First-principles data

| crystal | system | theory | remark | E_vac − E_VBM [eV] |
|---|---|---|---|---|
| SnSiSSe3 | two-dimensional (2D) nanosheet | DFT-HSE06 | doubtful | 6.38 |
| Zn2PBr | two-dimensional (2D) nanosheet | HSE06@PBE | doubtful | 4.84 |
| HfSnSeS3 | two-dimensional (2D) nanosheet, +0.8% uniaxial strain in its plane, at right angles to a shortest lattice vector | revPBE | - | 6.40 |
| PtSe2 | two-dimensional (2D) nanosheet, on the lattice of PtS2 | DFT-PBE | - | 5.28 |